First-principles data

Calculations on the point defect Ta_C in 3C-SiC in F-43m, cubic (charge state +1, Ta relaxed off-center) with r2SCAN + T-matrix (remark: not checked against measurements; the defect's scattering is probably a little low; a charged defect's resonance can depend on the cell's size) yield a minimum resonant phonon-scattering frequency, sharp or broad, from the phase shifts δ(ω) of 3.6 THz.